Calculated properties

At the DFT (r2SCAN) level, O-site Br in cubic perovskite SrTiO3 shows a net atomic charge of Br from Bader analysis, defect charge state +1 of -0.65 e.